Nb2CN (space group R-3m) was studied in GGA-PBEsol, where its average volume per atom equals 10.8 Å3/atom.
Within GGA-PBE, the ZrNbN2(11-20) surface (space group P-6m2, no. 187) (6.1 Å thin film) is found to have an average nearest-neighbor distance of 2.100 Å, a slab thickness between the outermost nuclei of 4.593 Å and a minimum nearest-neighbour distance of 2.006 Å.